Calculated properties

Within HSE06, NbLu₂PO₈ [P-42m] (remark: doubtful: the cell and its end members may not have kept one structure) is found to have an energy of mixing from LuPO4 and LuNbO4 in the P4/nbm structure of 27.20 meV/atom.